Computed values

We ran LAK on r2SCAN geometries on an In atom (neighbours O at 2.09, 2.11, 2.15 and 2.21 Å; nearest metal In at 3.15 Å; 2.01 Å from the defect) with the most spin in its sphere at an O vacancy holding one H (charge 0; as H on metal; the missing O was bonded to 2 In, 1 Ga and 1 Zn; nearest metals In at 2.0 Å, In at 2.1 Å, In at 2.5 Å, Zn at 2.6 Å and Ga at 3.2 Å) in amorphous In-Ga-Zn oxide (In:Ga:Zn = 3:1:1) (remark: a learned potential made the glass; this form is never the stable one in HSE06) and found that its s-channel spin population in the atom's projector augmented-wave sphere is 0.085 electrons, its p-orbital spin population in the atom's PAW sphere is 0.070 electrons and its spin-up minus spin-down d occupation in the atom's PAW sphere is 0.007 electrons.